HSE06 ΔSCF on r2SCAN geometries gives the Hᵢ–V_Hf complex in monoclinic hafnia (charge -3, atom: Hf with 7 O at 1.94 to 2.38 Å, 2.9 Å from the defect) (remark: such values missed their lab check, which had only other elements; the frozen core may make Hf's shifts 10 to 20% too large) a change in hafnium 4f binding energy from its perfect-crystal value of -0.99 eV.